First-principles data

Within r2SCAN on HSE06 geometries, the Pt_Si-B_Si complex in diamond cubic elemental silicon in Fd-3m, no. 227 (charge 0, spin 1/2, about C3v symmetry, nucleus: Si with 4 Si at 2.35 to 2.38 Å, 7.83 Å from the atom with the most spin, mean of 3 alike) (remark: the isotropic part lacks core polarization) is found to have an isotropic ²⁹Si hyperfine parameter A_iso of -6.21 MHz and a ²⁹Si anisotropic hyperfine parameter b (with A∥ = a + 2b) of -1.32 MHz. The V_N-P_Si complex in β-trisilicon tetranitride (charge -3, spin 1/2, on the N site with 3 Si at a mean 1.74 Å, about Cs symmetry, nucleus: Si with 4 N at 1.72 to 1.74 Å, 4.52 Å from the atom with the most spin, mean of 2 alike) was studied in r2SCAN on HSE06 geometries (remark: its atoms moved far from the named sites; the isotropic part lacks core polarization), where its isotropic ²⁹Si hyperfine parameter A_iso equals -17.4 MHz and its ²⁹Si anisotropic hyperfine parameter b (with A∥ = a + 2b) equals -1.19 MHz. Within DD-PBE0 on HSE06 geometries, the V_Si-F_O complex in alpha-quartz silicon(IV) oxide (charge 0, spin 1/2, about C1 symmetry, nucleus: Si with 4 O at 1.61 to 1.62 Å, 3.29 Å from the atom with the most spin) (remark: the isotropic part lacks core polarization) is found to have an isotropic ²⁹Si hyperfine parameter A_iso of 1.14 MHz and a ²⁹Si anisotropic hyperfine parameter b (with A∥ = a + 2b) of -0.56 MHz. Within r2SCAN on HSE06 geometries, P on Si's site next to a vacancy of C in 4H-SiC in P63mc (4H polytype, charge +2, spin 1/2, on the quasi-cubic site of C and the quasi-cubic site of Si, about C3v symmetry, nucleus: Si with 4 C at 1.88 to 1.89 Å, 4.43 Å from the atom with the most spin, mean of 3 alike) (remark: the isotropic part lacks core polarization) is found to have an isotropic ²⁹Si hyperfine parameter A_iso of -6.46 MHz and a ²⁹Si anisotropic hyperfine parameter b (with A∥ = a + 2b) of -0.32 MHz. The V_N-Al_Si complex in sinoite (disilicon dinitride oxide) (charge -1, spin 1/2, about C1 symmetry, nucleus: Si with 1 O at 1.63 Å and 3 N at 1.70 to 1.72 Å, 5.81 Å from the atom with the most spin) was studied in r2SCAN on HSE06 geometries (remark: the isotropic part lacks core polarization), where its isotropic ²⁹Si hyperfine parameter A_iso equals -27.1 MHz and its ²⁹Si anisotropic hyperfine parameter b (with A∥ = a + 2b) equals -2.16 MHz. B_i in zincblende SiGe (an ordered alloy, charge 0, spin 1/2, about Cs symmetry, nucleus: Si with 1 B at 1.95 Å and 3 Ge at 2.38 to 2.45 Å, 3.31 Å from the atom with the most spin) was studied in HSE06 (remark: this charge is never the stable one; the isotropic part lacks core polarization), where its isotropic ²⁹Si hyperfine parameter A_iso equals -71.2 MHz and its ²⁹Si anisotropic hyperfine parameter b (with A∥ = a + 2b) equals -2.08 MHz.